Computed values

1. CF₃C(O)CC(CF₃)O* → CF₂C(O)CC(CF₃)O* + F* on Rh(100): r2SCAN+rVV10//rev-vdW-DF2 (remark: not checked against measurements) energy of reaction with all species adsorbed separately -0.07 eV
2. F_O in amorphous In-Ga-Zn-O (In:Ga:Zn = 3:2:1), where the host O had one 1.84 Å bond to Ga and two bonds to In of 2.08 and 2.11 Å: HSE06 (remark: a learned potential made the glass; not checked against measurements; one site in one model) Fermi level, counted upwards from the conduction band minimum, at which the ion takes two electrons and parts into a neutral O vacancy and a distant ion (charge +1) 0.70 eV